DFT results

| compound | symmetry | theory | result |
|---|---|---|---|
| EuCO2Cl | C2/m | r²SCAN | m$_{e}$* (DOS) 7.7 m_0; effective density of states at the conduction band edge at room temperature 5.3e+20 per cm³; energy offset of the next same-spin conduction band 2.07 eV; opposite-spin CB edge relative to the overall CB minimum 0.10 eV; hole density-of-states effective mass 42 m_0; effective density of states at the valence band edge at room temperature 6.8e+21 per cm³ |
| GdSb3O9 | P21/m | r²SCAN | m$_{e}$* (DOS) 0.41 m_0; effective density of states at the conduction band edge at room temperature 6.6e+18 per cm³; energy offset of the next same-spin conduction band 1.53 eV; hole eff. mass 17 m_0; hole density-of-states effective mass 24 m_0; effective density of states at the valence band edge at room temperature 2.9e+21 per cm³ |
| tetragonal H1 La1 Li1 Sb1 | P4/nmm | r²SCAN | m$_{e}$* (DOS) 0.80 m_0; effective density of states at the conduction band edge at room temperature 1.8e+19 per cm³; energy difference between the first and second conduction bands 0.56 eV; hole eff. mass 0.33 m_0; hole density-of-states effective mass 0.35 m_0; effective density of states at the valence band edge at room temperature 5.2e+18 per cm³ |
| Na2Ag2NiCl6 | C2/m | r2SCAN+U+rVV10 | m$_{e}$* (DOS) 18 m_0; effective density of states at the conduction band edge at room temperature 1.8e+21 per cm³; energy offset of the next same-spin conduction band 0.09 eV; hole eff. mass 3.5 m_0; hole density-of-states effective mass 6.2 m_0; effective density of states at the valence band edge at room temperature 3.9e+20 per cm³ |
| monoclinic Ac1 Ca2 P4 Pa1 | P2/m | r2SCAN+rVV10 | m$_{e}$* (DOS) 0.54 m_0; effective density of states at the conduction band edge at room temperature 1e+19 per cm³; energy difference between the first and second conduction bands 0.48 eV; hole eff. mass 0.54 m_0; hole density-of-states effective mass 0.65 m_0; effective density of states at the valence band edge at room temperature 1.3e+19 per cm³ |
| Cs2TeO2F4 | C2/m | r²SCAN | m$_{e}$* (DOS) 0.89 m_0; effective density of states at the conduction band edge at room temperature 2.1e+19 per cm³; energy difference between the first and second conduction bands 2.90 eV; hole eff. mass 6.6 m_0; hole density-of-states effective mass 9.6 m_0; effective density of states at the valence band edge at room temperature 7.5e+20 per cm³ |
| triclinic O20 V5 W3 | P$\bar{1}$ | r2SCAN+U | m$_{e}$* (DOS) 14 m_0; effective density of states at the conduction band edge at room temperature 1.4e+21 per cm³; energy offset of the next same-spin conduction band 0.00 eV; opposite-spin CB edge relative to the overall CB minimum 0.03 eV; hole eff. mass 4.9 m_0; hole density-of-states effective mass 2.6 m_0 |
| tetragonal RbFeF$_{4}$ (rubidium iron tetrafluoride) | P4/mbm | r2SCAN+U | m$_{e}$* (DOS) 38 m_0; effective density of states at the conduction band edge at room temperature 5.8e+21 per cm³; energy offset of the next same-spin conduction band 0.00 eV; hole eff. mass 5.5 m_0; hole density-of-states effective mass 9.9 m_0; effective density of states at the valence band edge at room temperature 7.8e+20 per cm³ |